Computed values

Compound & Space group & Method & Theoretical E$_{g}$ [eV] \\
\hline
KNaY2Se4 & R-3m & hybrid DFT (HSE06) & 2.73 \\
YBi2O4I & P4/mmm & hybrid DFT (HSE06) & 2.17 \\